Calculated properties

According to HSE06 ΔSCF on r2SCAN+rVV10 geometries, a surface Al atom (bonded to 6 O; 1.2 Å below the surface's top heavy atom; one of 7 alike) of hydroxyl-covered (0001) face of alpha-Al2O3 bearing 15.3 bridged OH groups per square nanometre has a ΔE_B(Al 2p3/2) relative to the substrate line of 0.29 eV.